First-principles data

crystal & case & theory & new Sn-Si bond length in the product [angstrom] \\
\hline
H-terminated Si(001)-(2×1) with rebonded SB steps & reaction SnCl4(g) + H* → SnCl3* + HCl(g) (exchange with a surface group; the two bonds swap partners) at a surface Si atom that is rebonded to a step, 4.73 nm² supercell & r2SCAN+rVV10 & 2.58 \\